Calculated properties

## monoclinic calcium chlorite (Ca(ClO2)2) (C2, monoclinic)
DFT (r2SCAN) results
density: 2.24 g/cm³
E_coh per atom: 3.09 eV/atom
lab value: Ca(ClO2)2 (phase not stated): density 2.71 g/cm³ (298 K)

## triclinic Tc4O11F6 (P-1, triclinic)
r²SCAN+rVV10 results
density: 4.14 g/cm³
energy above the convex hull of competing phases: 28 meV atom⁻¹
E_coh per atom: 4.69 eV/atom

## cubic GaGe4Si3 (P-43m, cubic), no spin
DFT (r2SCAN) results
density: 4.24 g/cm³
E_coh per atom: 3.97 eV/atom
D(E_F): 0.348 per eV per atom

## SrIrIn5 (P4/mmm)
DFT (r2SCAN) results
density: 8.28 g/cm³
energy above the convex hull of competing phases: 28 meV atom⁻¹
E_coh per atom: 3.39 eV/atom
D(E_F): 0.30 per eV per atom

## tetragonal Y7Ru2Rh4Cl2 (I4/mmm, tetragonal)
r²SCAN+rVV10 results
density: 7.13 g/cm³
energy above the convex hull of competing phases: 61 meV atom⁻¹
E_coh per atom: 5.64 eV/atom
D(E_F): 0.32 per eV per atom

## OsRhAl2 (P4/mmm)
DFT (r2SCAN) results
density: 10.81 g/cm³
energy above the convex hull of competing phases: 8 meV atom⁻¹
E_coh per atom: 6.01 eV/atom
D(E_F): 0.46 per eV per atom

## TlInS2 (R-3m)
DFT (r2SCAN) results
density: 6.56 g/cm³
energy above the convex hull of competing phases: -18 meV atom⁻¹
E_coh per atom: 3.30 eV/atom

## orthorhombic SrSb2O2(CO3)2 (Ccc2, orthorhombic)
DFT (r2SCAN) results
density: 4.63 g/cm³
energy above the convex hull of competing phases: 4 meV atom⁻¹
E_coh per atom: 5.25 eV/atom

## cubic NaRaCoH6 (F-43m, cubic)
DFT (r2SCAN) results
density: 4.45 g/cm³
energy above the convex hull of competing phases: -9 meV atom⁻¹
E_coh per atom: 2.77 eV/atom

## monoclinic Na4Sn3F10 (C2/c, monoclinic)
DFT (r2SCAN) results
density: 3.62 g/cm³
energy above the convex hull of competing phases: -9 meV atom⁻¹
E_coh per atom: 4.05 eV/atom
lab value: density 3.42 g/cm³ (single crystal, X-ray diffraction)

## orthorhombic TiRhAs (Pnma, orthorhombic)
DFT (r2SCAN) results
density: 8.36 g/cm³
energy above the convex hull of competing phases: 53 meV atom⁻¹
E_coh per atom: 5.29 eV/atom
D(E_F): 0.14 per eV per atom

## orthorhombic BaAg2SiTe4 (I222, orthorhombic)
r²SCAN+rVV10 results
density: 5.88 g/cm³
energy above the convex hull of competing phases: 13 meV atom⁻¹
E_coh per atom: 3.54 eV/atom